First-principles data

Task: estimate the GGA-PBEsol result for KSmO2 (space group R-3m) (+1.5% uniaxial strain along [11-20]).
Answer: electronic DOS in a window of about ±0.2 eV centered on the Fermi energy 1.585 states/eV per atom, Fermi-surface average of vF 0.522 10⁵ m/s, degree of spin polarisation around EF 100 %, largest single-site spin moment (m_max) 5.034 μB, energy difference ΔE with respect to the unstrained lattice 1.548 meV per atom and applied uniaxial stress (σ > 0 for tension) 2.054 GPa

Task: estimate the WC result for SrPtGa6 (space group P4/mmm).
Answer: electronic DOS in a window of about ±0.2 eV centered on the Fermi energy 0.316 states/eV per atom

Task: estimate the HSE result for orthorhombic FeCo2Pd5 (space group #65).
Answer: electronic DOS in a window of about ±0.2 eV centered on the Fermi energy 0.338 states/eV per atom, degree of spin polarisation around EF -39.14 % and largest single-site spin moment (m_max) 3.507 μB

Task: estimate the OFR2 result for rhombohedral GeBi2Se4 (space group #166) (-1.6% (0001) biaxial strain).
Answer: electronic DOS in a window of about ±0.2 eV centered on the Fermi energy 0.455 states/eV per atom

Task: estimate the HSE result for cubic La3InO (space group #221) (fixed Gd3InO cell).
Answer: electronic DOS in a window of about ±0.2 eV centered on the Fermi energy 0.311 states/eV per atom

Q: What does GGA-PBEsol give for tetragonal Mn2NiAl3 (space group #123)?
A: The electronic DOS in a window of about ±0.2 eV centered on the Fermi energy is 0.494 states/eV per atom, the degree of spin polarisation around EF is -28.86 %, the Hill-averaged shear modulus GH is 85.11 GPa, the VRH Young's modulus is 214.6 GPa, the elastic stiffness c11 is 283.4 GPa and the elastic stiffness c12 is 79.11 GPa.

Task: estimate the GGA-PBEsol result for orthorhombic Ti3SiC (space group #63).
Answer: electronic DOS in a window of about ±0.2 eV centered on the Fermi energy 0.598 states/eV per atom, Hill-averaged shear modulus GH 115.1 GPa, VRH Young's modulus 283.5 GPa, Poisson's ratio νH in the Hill approximation 0.232, isotropic aggregate VP 8.453 km s⁻¹ and transverse sound velocity vt of the polycrystalline aggregate 4.996 km s⁻¹

Q: What does PBEsol+SOC give for hexagonal Cd3N (space group #187)?
A: The electronic DOS in a window of about ±0.2 eV centered on the Fermi energy is 0.544 states/eV per atom.

Task: estimate the GGA-PBEsol result for hexagonal MoMnCu6 (space group #187) (remark: not the ground state).
Answer: electronic DOS in a window of about ±0.2 eV centered on the Fermi energy 0.685 states/eV per atom, degree of spin polarisation around EF -16.88 % and largest single-site spin moment (m_max) 3.708 μB

Task: estimate the MVS result for monoclinic SnMoSe4 (space group #8).
Answer: electronic DOS in a window of about ±0.2 eV centered on the Fermi energy 0.378 states/eV per atom

Task: estimate the AM05+SOC result for Pt3Ni4Cu (space group I4/mmm).
Answer: electronic DOS in a window of about ±0.2 eV centered on the Fermi energy 1.576 states/eV per atom, largest single-site spin moment (m_max) 0.487 μB and max. abs. orbital moment on a single atom 0.078 μB

Q: What does HSE give for trigonal Ti2V2Cu3 (space group #156)?
A: The electronic DOS in a window of about ±0.2 eV centered on the Fermi energy is 0.750 states/eV per atom.

Q: What does BEEF-vdW give for orthorhombic HfInSn (space group #63)?
A: The electronic DOS in a window of about ±0.2 eV centered on the Fermi energy is 0.494 states/eV per atom.

Task: estimate the HSEsol result for orthorhombic Co5Ni (space group #65) (under uniaxial strain of -0.8% in the [100] direction).
Answer: electronic DOS in a window of about ±0.2 eV centered on the Fermi energy 0.339 states/eV per atom, degree of spin polarisation around EF -45.33 %, largest single-site spin moment (m_max) 2.094 μB, energy difference ΔE with respect to the unstrained lattice 0.257 meV per atom and applied uniaxial stress (σ > 0 for tension) -0.827 GPa

Q: What does HSE give for L12 TaCo3 (under uniaxial strain of +3% in the [111] direction)?
A: The electronic DOS in a window of about ±0.2 eV centered on the Fermi energy is 0.355 states/eV per atom and the Fermi-surface average of vF is 5.198 10⁵ m/s.

Task: estimate the HSE12 result for tetragonal BaMn2Sn2 (space group #139).
Answer: electronic DOS in a window of about ±0.2 eV centered on the Fermi energy 0.092 states/eV per atom and largest single-site spin moment (m_max) 4.620 μB

Q: What does N12 give for monoclinic Cu2Li2MoO4 (space group #12) (remark: doubtful)?
A: The electronic DOS in a window of about ±0.2 eV centered on the Fermi energy is 0.340 states/eV per atom.

Task: estimate the PBEsol+SOC result for tetragonal SrNiO2 (space group #123).
Answer: electronic DOS in a window of about ±0.2 eV centered on the Fermi energy 0.699 states/eV per atom, largest single-site spin moment (m_max) 0.425 μB and max. abs. orbital moment on a single atom 0.064 μB

Task: estimate the r²SCAN result for tetragonal Ba2OsP2 (space group #139) (P = 1 GPa).
Answer: electronic DOS in a window of about ±0.2 eV centered on the Fermi energy 0.456 states/eV per atom, degree of spin polarisation around EF -41.76 % and largest single-site spin moment (m_max) 0.380 μB

Task: estimate the LDA+U result for hexagonal AuCuFe2O4 (space group #187) (fixed AgCuFe2O4 cell) (remark: doubtful: a control may not isolate what it is meant to, or may not be quite as described).
Answer: electronic DOS in a window of about ±0.2 eV centered on the Fermi energy 0.124 states/eV per atom, degree of spin polarisation around EF -36.08 % and largest single-site spin moment (m_max) 4.076 μB

Task: estimate the mBEEF result for monoclinic NbMoW5 (space group #8).
Answer: electronic DOS in a window of about ±0.2 eV centered on the Fermi energy 0.408 states/eV per atom

Q: What does v2-sregTM give for tetragonal MnPd2Al (space group #139) (fixed MnPd2Ga cell)?
A: The electronic DOS in a window of about ±0.2 eV centered on the Fermi energy is 0.310 states/eV per atom, the Fermi-surface average of vF is 5.848 10⁵ m/s, the degree of spin polarisation around EF is -10.06 % and the largest single-site spin moment (m_max) is 3.721 μB.
In experiments on unstrained MnPd2Al (cubic, Pm-3m), the ordered moment is 4.4 μB (for Mn, 4.2 K).

Task: estimate the BEEF-vdW result for Zr2Rh (space group I4/mmm).
Answer: electronic DOS in a window of about ±0.2 eV centered on the Fermi energy 0.807 states/eV per atom and Fermi-surface average of vF 3.379 10⁵ m/s

Q: What does r2SCAN+rVV10 give for monoclinic WHfTe4 (space group #8) (fixed WVTe4 cell)?
A: The electronic DOS in a window of about ±0.2 eV centered on the Fermi energy is 0.547 states/eV per atom.